DFT results

Calculations on a surface Ni atom (bonded to 6 Si, and to Zn of the adsorbate; 1.3 Å below the adsorbate-free surface's top heavy atom) beside reacted ZnMe2 (split into CH3Zn (on Ni and Si) and CH3 (on Si)) on bare NiSi(010), in the setting Pnma, whose b is the shortest axis (coverage 0.89 per nm²) with r²SCAN ΔSCF on r²SCAN+rVV10 geometries (remark: its lab check passed, but had no case like this; the thin slab distorts; the surface is metastable, as it has a lower form; other products may be lower) yield a ΔBE(Ni 2p3/2) vs. the substrate peak of -0.45 eV, a ΔBE_initial(Ni 2p3/2) vs. substrate peak of -0.33 eV and a final-state contribution to the Ni 2p3/2 core-level shift relative to the substrate peak of -0.12 eV.
Calculations on an O atom (bonded to 1 Ga and 3 Zn; 3.90 Å from the defect) at an O vacancy (charge +2; the missing O was bonded to 1 In and 2 Ga; nearest metals In at 1.8 Å, Ga at 2.1 Å, Ga at 2.9 Å, Zn at 3.2 Å and Ga at 3.3 Å) in amorphous InGaZnO_x (In/Ga/Zn molar ratio 1/2/1) with DFT-r2SCAN (remark: such values missed their lab check; a learned potential made the glass) yield a ¹⁷O C_Q of -4.01 MHz and a ηQ of 0.46.
With ωB97M-V/SMD//B3LYP-D4, we obtain for the reaction in water of the OH⁻ anion with the silicon nitride model compound Si(NH2)2F-NHSiH3 to break the Si–N bond (4 further explicit waters, etchant at 1 mol/L, associative path) (remark: this method missed its lab check; in ωB97M-V/SMD it lies below a neighboring minimum, so is no barrier from that side) a ΔG(isolated reactants → TS3) at 25 °C with Si-N bond breaking and H transfer in TS3 of 15.7 kJ mol⁻¹.
Calculations on F on O's site next to a vacancy of Si in alpha-quartz SiO2 [P3221] (charge +1, atom: F with 1 Si at 1.58 Å, part of the defect) with PBEsol ΔSCF on r²SCAN geometries (remark: such values missed their lab check, which had only other elements; an unsure alignment) yield a F 1s core-level binding energy shift relative to substitutional F on the O site in charge state +1 of -3.43 eV.
With rev-vdW-DF2, we obtain for H2 adsorbed on the Rh(111) surface precovered with 7.0 × 10^14 Cl atoms/cm² (1.01 nm² cell) (remark: a rough estimate, and no saddle) an energy for the molecule to squeeze through the adlayer, with the gas-phase molecule as zero of 0.22 eV.
Calculations on the gas-phase reaction InF2Cl → InF2 + Cl with a collision-limit estimate on ωB97M-V//PBE0-D3(BJ) (remark: not checked against measurements) yield a log10 of the upper limit to the high-pressure-limit rate constant (s⁻¹) at 200 °C of -22.5, a log10 of the upper limit to the high-pressure-limit rate constant (s⁻¹) at 300 °C of -15.7 and a log10 of the upper limit to the high-pressure-limit rate constant (s⁻¹) at 400 °C of -10.9.
Calculations on initially bare amorphous Al2O3, after adsorbing 2.7 HF per nm² (1.11 nm² cell) with r²SCAN+rVV10 (remark: a rebuilt layer, which a real surface needn't reach; one patch of a glass that a learned potential made) yield a Q_Bader (mean, before modification) of surface Al that ends up bonded to 1 added F of 2.58 e, a final-state mean Bader charge of surface aluminum bonded to 1 added F of 2.60 e, a mean Al–O back-bond length before modification, for back bonds that stay intact, surface Al bonded to 1 of the added F of 1.802 Å and a post-modification average Al–O back-bond distance (unbroken bonds) at surface Al sites with 1 added F of 1.847 Å.
With RPBE, we obtain for substitutional Si on the Al site at the Al3Sc(111)/Ti(0001) coincidence interface (one solute atom per 0.87 nm², matched at 1:4 surface cells, rotated by 0°, Ti strained by -1.6% and -1.6%) (remark: the same calculation in r2SCAN missed its lab check; an idealized interface, with no sites tried inside the Ti; a lower structure may exist; a lower, rearranged form isn't counted; the conductor would break within itself first) a Rice-Wang strengthening energy per solute atom (positive = strengthening, negative = embrittling), solute remaining on the Al3Sc surface of -0.06 eV.